Computed values

optB88-vdW//r²SCAN+rVV10 gives dimethylbis(methylcyclopentadienyl)hafnium adsorbed on a full inhibitor layer of acetic acid (bound by AcOH → C2H3O2* + ½ H2; 7.4 per nm²), less one molecule per cell, on pristine W(110) (supercell area of 1.48 nm²) (remark: not checked against measurements; its electronic state is in doubt) an adsorption energy of the intact molecule, negative when bound of -0.61 eV.
HSE06-D3(BJ)//r²SCAN+rVV10 gives tricarbonyl(trimethylenemethane)ruthenium adsorbed on amorphous HfO2 with 6.7 F per nm² (1.19 nm² cell) (remark: not checked against measurements; one patch of a glass that a learned potential made; the slab has a lower form) an adsorption energy of the intact molecule, negative when bound of -1.14 eV.
transition-state theory on optB88-vdW//r²SCAN+rVV10 gives the reaction [C6H6N]* + W(CO)6 → [C6H6N]W(CO)5* + CO at a full inhibitor layer of aniline (bound by aniline → C6H6N* + ½ H2; 4.5 per nm²) on bare TiN(100) (1.78 nm² cell, gas at 10 Pa) (remark: not checked against measurements; from a constrained structure, not a true saddle; its electronic state is in doubt; with estimated vibrations) a log10(k/s⁻¹) from the adsorbed state at 250 °C of -42.0.
transition-state theory on rev-vdW-DF2//r²SCAN+rVV10 predicts that the reaction Ru(tmm)(CO)3 → C7H5O3Ru* + H* (by C-H scission, on the surface's metal atoms; Ru(tmm)(CO)3 = tricarbonyl(trimethylenemethane)ruthenium) at a full inhibitor layer of aniline (bound by aniline → C6H6N* + ½ H2; 4.0 per nm²) on (2×2)-O/Ru(0001) with 1/4 ML of O at hcp sites (at a gas pressure of 10 Pa, in a 1.76 nm² simulation cell) (remark: not checked against measurements; an unconfirmed saddle; assumes that the H is carried off; includes a rearrangement of the surface; the inhibitors move aside, over an unknown barrier; with estimated vibrations) has a log10 of the net rate per site in s⁻¹ at 150 °C, for this reaction in the absence of competing ones of -20.7, a log10 of the net rate per site in s⁻¹ at 250 °C, for this reaction in the absence of competing ones of -17.3 and a log10 of the net rate per site in s⁻¹ at 350 °C, for this reaction in the absence of competing ones of -14.9.
transition-state theory on r²SCAN+rVV10 predicts that the reaction [C9H17N2]* + Ru(tmm)(CO)3 → [C9H17N2]Ru(tmm)(CO)2* + CO (Ru(tmm)(CO)3 = tricarbonyl(trimethylenemethane)ruthenium) at a full inhibitor layer of 1,3-diisopropylimidazol-2-ylidene (bound by IiPr + H* → C9H17N2*; 0.7 per nm²) on SiOCH, modeled as methylated amorphous SiO₂ with 2.8 Si-CH₃ and 1.4 OH per nm² (at a gas pressure of 10 Pa, in a 1.45 nm² simulation cell) (remark: not checked against measurements; a higher saddle may lie on the way; a product has no bond to the surface, and might desorb; an upper limit; from a constrained structure, not a true saddle; one patch of a glass that a learned potential made; the slab may have a lower form; with estimated vibrations) has a log k_b (base 10, backward reaction, s⁻¹) at 250 °C of 7.2.
r²SCAN+rVV10 predicts that triisobutylaluminium adsorbed on a full inhibitor layer of aniline (bound by aniline → C6H6N* + ½ H2; 5.4 per nm²), less one molecule per cell, on bare Cu(111) (1.48 nm² cell) has a closest Al···H contact, Al of the molecule to H of an inhibitor of 2.66 Å, a vertical distance of the precursor's Al above the undisturbed layer's highest heavy atom of 3.3 Å and a net Bader charge of the adsorbed molecule of -0.01 e.